Computed values

## FeSi-type ruthenium monosilicide, interstitial Al, optimal growth conditions for doping, Al at -1.06 eV on a chemical-potential scale where the pure element is 0
r2SCAN with HSE06 band edges results
remark: an unsure finite-size correction; a lower state may be missing; not checked against measurements
formation energy at the VBM for charge state +3: 4.04 eV
formation energy at the VBM for charge state +2: 4.39 eV
defect formation energy at mid-gap: 5.13 eV

## the reaction MoH2(EtCp)2* + O* → MoH2(cyclo[C(CHCH3)CHCHCHCH])(EtCp)* + OH* on Mo(110)
rev-vdW-DF2 results
remark: this method puts whole depositions too far uphill
reaction energy for separately adsorbed reactants and products: 0.37 eV

## gas-phase ion-pair formation e⁻ + MgCl(OtBu) → Mg(OtBu)⁺ (rearranged) + Cl⁻ + e⁻
PBE0-D3(BJ)//ωB97X-D3(BJ) results
remark: not checked against measurements
0 K thermochemical limit for the reaction: 8.26 eV

## a-HfO2 with an OH site density of 6.7 sites/nm², reaction [C4H10O3P]H* + HfCp(NMe2)3 → [C4H10O3P]Hf(C5H5)(NMe2)2* + HNMe2 (HfCp(NMe2)3 = (cyclopentadienyl)tris(dimethylamido)hafnium) at a full inhibitor layer of butylphosphonic acid (bound by BuPO3H2 + OH* → PC4H10O3* + H2O; 3.3 per nm²), 10 Pa gas pressure, 1.19 nm² cell
transition-state theory on r2SCAN+rVV10 results
remark: not checked against measurements; from a constrained structure, not a true saddle; one patch of a glass that a learned potential made; the top may be a constrained point on the way into the layer; with estimated vibrations
log10 of the net rate per site in s⁻¹ at 150 °C, ignoring competing reactions: 0.7
log10 of the net rate per site in s⁻¹ at 250 °C, ignoring competing reactions: -0.8
log10 of the net rate per site in s⁻¹ at 350 °C, ignoring competing reactions: -1.8

## bare (0001) face of ruthenium, reaction HfCpCl3 → Hf(C5H5)Cl2* + Cl* (HfCpCl3 = trichloro(cyclopentadienyl)hafnium) at a full inhibitor layer of acetylacetone (enol) (bound by Hacac → C5H7O2* + ½ H2; 2.5 per nm²), less one molecule per cell,, in-plane cell area 1.57 nm²
r2SCAN+rVV10 results
remark: an unconfirmed saddle; the inhibitors move aside, over an unknown barrier
d_TS(Hf–Cl), reacting atoms: 3.03 angstrom
d_TS(Hf–Ru), reacting atoms: 2.84 angstrom
d_TS(Cl–Ru), reacting atoms: 2.49 angstrom

## Cu(100) (clean surface), ordered monolayer of the thiol C12H23F3S (R-SH → RS* + ½ H2, R = 12,12,12-trifluorododecyl), 3.16 molecules/nm², 1 per cell
optB88-vdW on rev-vdW-DF2 geometries results
remark: not checked against measurements; without the metal adatoms that real thiolates bind
energy of reaction per attached molecule starting from the unfunctionalised substrate and the gas (negative if downhill): -2.80 eV

## Rh(EtCp)(cod) adsorbed on Rh(211), cod: 1,5-cyclooctadiene
rev-vdW-DF2 results
remark: this method missed its lab check; some starts fell apart, so it may be short-lived
adsorption energy E_ads (negative = bound): -3.24 eV
E_f [reference phases: Rh(s), CH4(g), H2(g)]: 11.76 eV

## N-covered Ir(111) at a coverage of 11.8 N atoms/nm², starting from the clean surface, reaction N(g) → N(surface), 0.76 nm² slab cell
rev-vdW-DF2//r2SCAN+rVV10 results
remark: r2SCAN+rVV10 missed its lab check
mean energy change of the reaction on going from zero to this coverage: -4.63 eV

## GaN (gallium nitride), complex of a N-site vacancy and Ga-site In, total spin moment of 1 μB in the +2 charge state and 0 μB in the +1 charge state
HISS results
remark: such values missed their lab check
structural relaxation energy of the q = +2 state from the atomic positions of the q = +1 state: 0.79 eV
electron–phonon coupling strength (Huang–Rhys factor) in charge state +2, from the geometry of charge state +1: 33
effective harmonic phonon energy of the q = +2 potential energy curve in the +2/+1 configuration coordinate diagram: 21 meV
structural relaxation energy of the q = +1 state from the atomic positions of the q = +2 state: 0.92 eV
electron–phonon coupling strength (Huang–Rhys factor) in charge state +1, from the geometry of charge state +2: 34
effective harmonic phonon energy of the q = +1 potential energy curve in the +2/+1 configuration coordinate diagram: 24 meV

## tetragonal NbAs (niobium arsenide) (space group I41md, tetragonal), unsupported Ø 0.62 nm nanowire with [100] axial orientation, made, wire stoichiometry Nb3As3, 6 atoms in the 1D unit cell
PBEsol on rescaled r2SCAN geometries results
remark: this method missed its lab check on elements' work functions
WF: 4.32 eV

## the gas-phase dissociative ionization e⁻ + TaF2(OH) → TaF2 + OH⁺ + 2 e⁻
r2SCAN-D4//ωB97X-D3(BJ) results
remark: not checked against measurements; a ground state's spin is unsure
0 K thermochemical limit for the reaction: 18.36 eV

## β-phase Si3N4(0001) with surface group densities of 6.0 nm⁻² (NH2) and 6.0 nm⁻² (NH), reaction N-H* + HfCp(NMe2)3 → N-Hf(C5H5)(NMe2)2* + HNMe2 (first ligand exchange), in-plane supercell area 1.50 nm²
r2SCAN+rVV10 results
zero-point vibrational contribution to the activation energy out of the adsorbed precursor state: -0.10 eV
ZPE contribution to the saddle-point energy relative to the separated reactants: -0.06 eV
ΔZPE_ads before reaction: 0.04 eV
ZPE(separated products) − ZPE(separated reactants): 0.00 eV

## h-boron nitride (space group P63/mmc, hexagonal), B-site Mo
DD-RSH-CAM results
zero-phonon line for hole capture in charge state 0: 3.53 eV
Franck–Condon relaxation energy on hole trapping by the 0 charge state: 0.97 eV
mean phonon energy of the q → q + 1 hole-capture transition with q = 0: 86 meV
ΔE_b (classical, nonradiative hole capture, q = 0): 1.70 eV
emission maximum assuming radiative hole capture by a center of charge 0: 2.56 eV
emission FWHM at 300 K for hole capture in charge state 0: 0.70 eV

## gaseous LaF, name: lanthanum monofluoride
B2GP-PLYP-D3(BJ)//ωB97X-D3(BJ) results
remark: this method's mean absolute error is over its lab check's limit
adiabatic ionisation energy: 5.61 eV

## NiSi2 (space group Fm-3m), free-standing 3.11 nm thick (111) film, 30 atomic layers, both faces Si-terminated and cut 0.78 Å above the next Ni layer, 300 K, current along [10-1], by projection on atomic spheres
DFT-r2SCAN results
percentage of ballistic conductance due to states more than 75% localized within 5 Å of the surface: 15 %

## SiO2/Si(110) (model 2), O atom (bonded to 2 Si at 1.61 to 1.62 Å with an angle of 122°; 3.3 Å from the defect's centre; 0.5 Å into the amorphous SiO2 from the interface) at a Si dangling bond (backed by three Si, a centre of the Pb family) (charge 0; spin moment 1 μB; 2.2 Å into the Si from the interface) in a stack
PBEsol ΔSCF on HSE06 geometries results
remark: atoms' shifts narrowly missed their lab check; one small model of the interface; the mean of any spin-split line
defect-induced shift in the O 1s binding energy of the same atom: -0.05 eV

## SiH3⁺ + NCO⁻ channel in the electron-impact ion-pair dissociation of gas-phase SiH3(NCO)
B2GP-PLYP-D3(BJ)//ωB97X-D3(BJ) results
remark: not checked against measurements
0 K thermochemical limit for the reaction: 9.48 eV

## gas-phase ligand exchange MoH2Cp2 + Al(CH3)2Cl → MoHCp2Cl + AlH(CH3)2
PW6B95-D3(BJ)//ωB97X-D3(BJ) results
remark: not checked against measurements; the saddle lies below the separated products
H(TS) − H(separated reactants) at 298 K on the singlet (S = 0) surface: 77.9 kJ/mol

## cubic SiC (silicon carbide) (space group F-43m, cubic), undissociated screw dislocation, Burgers vector b = 1/2⟨110⟩, ξ = ⟨110⟩, lowest-energy core configuration among those tried, dipole supercell, d_core–core = 15 Å
DFT-r2SCAN results
remark: not checked against measurements
θ_min (dislocation core): 88 °
max. bond angle in the core region: 128 °
(ΔV/V_bulk)_min of the atomic Voronoi cells at the core: -5.7 %
maximum change in atomic Voronoi volume relative to bulk at the dislocation core: 14.1 %

## reactant complex of the gas-phase abstraction Ru(CH2CHCHCH2)(PhEt) + OH → Ru(cyclo[C(CHCH3)CHCHCHCHCH])(CH2CHCHCH2) + H2O, doublet; PhEt: ethylbenzene
PW6B95-D3(BJ)//ωB97X-D3(BJ) (ωB97X-V for some structures) results
remark: not checked against measurements
relative enthalpy at 298 K (vs. separated reactants): -139.4 kJ/mol

## orthorhombic ZrNbP (space group Pnma, orthorhombic), relaxed using the r2SCAN functional, b the shortest axis and c the longest
DFT-HSE06 results
Sharvin conductance per unit area through the (001) plane: 0.375 ×10¹⁵ S/m²
Sharvin conductance per unit area through the (100) plane: 0.388 ×10¹⁵ S/m²
Sharvin conductance per unit area through the (010) plane: 0.318 ×10¹⁵ S/m²
Sharvin conductance per unit area through the (110) plane: 0.337 ×10¹⁵ S/m²
Sharvin conductance per unit area through the (101) plane: 0.385 ×10¹⁵ S/m²
Sharvin conductance per unit area through the (011) plane: 0.327 ×10¹⁵ S/m²

## α-quartz silica (space group P3221, trigonal), O-site Se, net magnetization 1 μB (q = -1), 0 μB (q = -2), metastable geometry for q = -2
DFT-HSE06 results
remark: one charge is never the lowest (negative U); it has rearranged away from the named sites; such values missed their lab check
structural relaxation energy of the q = -1 state from the atomic positions of the q = -2 state: 3.24 eV
structural relaxation energy of the q = -2 state from the atomic positions of the q = -1 state: 1.79 eV

## zincblende Ge0.5Si0.5, Si-site Nb, ordered structure, charge state -1, 2 unpaired electrons, phonon-carrier scattering neglected, defect concentration 1×10²⁰ cm⁻³, T = 300 K, RTA
PBEsol (partly with r2SCAN force constants) + T-matrix and Boltzmann transport results
remark: the same calculation in r2SCAN missed its lab check on dopants that give free carriers; leaves out scattering by the defect's spin or reorientation; from a small supercell, whose images affect the defect strongly; the real, disordered material conducts heat much less well
upper cutoff frequency for 50% of the cumulative phonon thermal conductivity: 1.2 THz
MFP at the 50% point of the phonon thermal conductivity accumulation function: 770 nm

## gas-phase dissociative electron attachment e⁻ + 4-CF3C6H4NH2 → C7H4F3 (SMILES FC(F)(F)c1cc[c]cc1) + NH2⁻, parent molecule: 4-(trifluoromethyl)aniline
B2GP-PLYP-D3(BJ)//ωB97X-D3(BJ) results
remark: not checked against measurements
0 K thermochemical limit for the reaction: 3.89 eV